Ru₂SrAs₂ (space group #139), -3% uniaxial strain along [100], other dimensions held; PBEsol; density of states within about 0.2 eV of the Fermi level: 0.369 states/eV per atom; energy relative to the unstrained cell: 11.48 meV/atom; uniaxial stress, positive in tension: -6.383 GPa
ScCuO₂ (space group #123); PBE+D3(BJ); density of states within about 0.2 eV of the Fermi level: 0.292 states/eV per atom; mean Fermi velocity: 5.263 10⁵ m/s
rocksalt HfN (space group #225); r2SCAN; density of states within about 0.2 eV of the Fermi level: 0.295 states/eV per atom; mean Fermi velocity: 11.21 10⁵ m/s; shear modulus (Hill average): 168.2 GPa; Young's modulus (Hill average): 423.4 GPa; elastic constant C11: 629.4 GPa; elastic constant C12: 123.5 GPa; vs experimental value: shear modulus 202 GPa (cubic), Young's modulus 464 GPa (NaCl type), C11 679 GPa (rock salt), C12 119 GPa (rock salt)
PdCo₃Si₄ (space group #146), +2% biaxial strain in the (10-10) plane, other dimensions held; WC; density of states within about 0.2 eV of the Fermi level: 0.443 states/eV per atom; energy relative to the unstrained cell: 13.79 meV/atom; mean in-plane stress, positive in tension: 8.871 GPa
MnCoFe₂ (space group #123); LDA; density of states within about 0.2 eV of the Fermi level: 1.550 states/eV per atom; mean Fermi velocity: 2.863 10⁵ m/s; largest spin moment on one atom: 0.001 μB
WC-type NbN (space group #187), at 12 GPa; PBEsol; density of states within about 0.2 eV of the Fermi level: 0.118 states/eV per atom
HfTe₂ (space group #164), -1% biaxial strain in the (0001) plane; LDA; density of states within about 0.2 eV of the Fermi level: 0.321 states/eV per atom; mean Fermi velocity: 5.457 10⁵ m/s
PtWS₄ (space group #187), +2% biaxial strain in the (0001) plane; PBE+D3(BJ); density of states within about 0.2 eV of the Fermi level: 0.483 states/eV per atom; energy relative to the unstrained cell: 8.081 meV/atom; mean in-plane stress, positive in tension: 3.696 GPa
ZrRu₂CaO₆ (space group #155), at 5 GPa; r2SCAN; density of states within about 0.2 eV of the Fermi level: 0.369 states/eV per atom; spin polarisation near the Fermi level: -98.51 %; largest spin moment on one atom: 0.778 μB
MnP-type PdSi, -1.5% biaxial strain in the (001) plane; PBE; density of states within about 0.2 eV of the Fermi level: 0.276 states/eV per atom; energy relative to the unstrained cell: 4.663 meV/atom; mean in-plane stress, positive in tension: -3.301 GPa
Bi2AlN3 (space group P-3m1), at 3 GPa; PBEsol; density of states within about 0.2 eV of the Fermi level: 0.155 states/eV per atom
IrMoSi (space group #216); PBE; density of states within about 0.2 eV of the Fermi level: 0.769 states/eV per atom; shear modulus (Hill average): 66.11 GPa; Young's modulus (Hill average): 180.2 GPa; elastic constant C11: 284.0 GPa; elastic constant C12: 186.8 GPa; elastic constant C44: 81.21 GPa